First-principles data

- CaBi2Se4 (space group #166): vdW-DF3-opt2 magnetic moment 0.00 μB per atom
- NaZr3Te6 (space group P-3m1): optB86b-vdW magnetic moment 0.00 μB per atom
- AcHf4N6 (space group Cmcm), neutral N vacancy, N-rich: DFT-r2SCAN formation energy 3.99 eV
- ordered Mg0.2Zn0.8S (space group #82): DFT-HSE06 calculated band gap 3.59 eV
- MnPdTe4 (space group #12): DFT-r2SCAN shear modulus 16 GPa, Young's modulus 42 GPa
- Cd2ZnSe2S (space group Cmc21): HSEsol volume 24.8 Å³ per atom
- ScAl3C3 (space group #194): DFT-r2SCAN shear modulus 150 GPa, Young's modulus 352 GPa
- LiBeP (space group P4/nmm): DD-r2SCANH excess of the least direct gap over the band gap by DD-r2SCANH 0.47 eV
- Li2BaSnTe4 (space group I-42m): r2SCAN+rVV10 formation energy -1.06 eV per atom
- BaTe2O6 (space group #63), cesium on the barium site (CsBa): the study of a defect (r2SCAN, against HSE06's band edges, with one trapped carrier's self-interaction removed) defect's formation energy in mid-gap, under the growth that favours it 0.47 eV
- 211 MAX phase V2AlC, S in dilute solid solution: DFT-r2SCAN heat of solution of S on C's site 0.02 eV, heat of solution of S on C's site at saturation 2.41 eV, change of volume by one atom of S on C's site 9.0 Å³
- Ti2Cr3Si (space group P63/mmc), (0001) surface, no spin: DFT-r2SCAN surface energy 2.87 J/m²